First-principles data

HfZr3Nb2V2N8 (P1) was studied in r²SCAN, where its formation energy equals -1.54 eV/atom. Within B3PW91, a neutral vacancy on the N sublattice (site 4 of 8) in In6GaAlN8 (Cm, No. 8) (32-atom host supercell) is found to have a calculated widest gap near the Fermi level of 1.875 eV and a calculated gap between filled and empty levels of 0.000 eV. Within r²SCAN, TaIrNi4 (F-43m, No. 216) is found to have a formation energy of -0.30 eV/atom. Within BLYP, Pd3AuCu (C2/c) (remark: doubtful: it includes the strain energy of another functional's geometry) is found to have a formation energy of -0.01 eV/atom. Within GGA-PBEsol, neutral H at an interstitial site in MgCd5S2Te4 (P1, No. 1) (24-atom supercell, referenced to the pure elements) is found to have a formation energy of 1.49 eV. Within GGA-PBEsol, the (100) facet of Zr2Ge (P4/nmm, No. 129) (t_film = 9.8 Å) is found to have a density of states within about 0.2 eV of the Fermi level of 1.122 states/eV per atom. Be2Mg4TeSe2S3 (Cm, No. 8) was studied in r²SCAN, where its volume equals 22.5 Å³/atom. The (100) facet of Sr2Ca2SbBiO (I4mm, No. 107) (t_film = 4.8 Å) was studied in HISS+SOC, where its ionization potential equals 3.09 eV.